First-principles data

Q: What does harmonic transition-state theory on RPBE//rev-vdW-DF2 give for the reaction Ru(hfac)2(CO)2* → Ru(hfac)2(CO)* + CO* on Ru(0001) precovered with 23.9 B per nm² (1.59 nm² cell, hfac: hexafluoroacetylacetonate) (remark: the barrier may be too high, as the path starts above the reactants' lowest state; the search may have missed a lower arrangement of the layer; may be too fast, as any rise to the separated fragments isn't counted)?
A: The log10 of the reaction probability per collision from the gas (300 °C) is -30.2.